First-principles data

At the HSE06 level, wurtzite LiBr shows a theoretical band gap of 6.15 eV. Experiment gives LiBr (NaCl structure, Fm-3m) a band gap of 7.6 eV.
According to HSE06, monoclinic TlSb5S8 in #7 has a theoretical band gap of 2.15 eV.
According to HSE06, monoclinic Rb3InNp2S6 in #12 has a theoretical band gap of 1.10 eV.
At the HSE06 level, higher manganese silicide Mn4Si7 shows a theoretical band gap of 0.94 eV. Experimentally, it has a band gap of 0.6 eV (from intrinsic conduction above 500 C, compositions MnSi1.73 to MnSi1.75).